monoclinic NbOClBr2 (C2) was studied in r²SCAN+D3(BJ), where its softest optical mode frequency at q = 0 (negative if unstable) equals 38.47 1/cm. orthorhombic titanium triselenide (TiSe3) (Cmcm) was studied in GFN1-xTB (tight binding), where its electronic DOS in a window of about ±0.2 eV centered on the Fermi energy equals 0.244 states/eV per atom.